Q: What does r2SCAN meta-GGA give for KSc2F7 (Cmmm)?
A: The heat of formation is -4.1 eV/atom.

Task: estimate the r2SCAN meta-GGA result for the (110) facet of Ni8Ir (I4/mmm) (top layer 3 Ni, then Ni2Ir).
Answer: mean tensile surface stress (τ_11 + τ_22)/2 1.1 N/m

Q: What does r2SCAN with HSE06 band edges give for an O-site vacancy (VO) in Ca2ZrTiSi2O10 (P-1) (2i site at (0.27, 0.39, 0.11)) (remark: further charges may be stable)?
A: The charge-state transition level (+/2+) referenced to the VBM is 3.79 eV and the charge-state transition level (+/2+) under the CBM is 1.23 eV.

Task: estimate the r2SCAN+rVV10 with HSE06 band edges result for F on the O site (F_O) in αII-oxovanadium(V) phosphate (Wyckoff site 8g, x = 0.05, y = 0.73, z = 0.78, growth conditions minimizing the defect's E_form) (remark: further charges may be stable).
Answer: E_form (E_F at midgap) 0.11 eV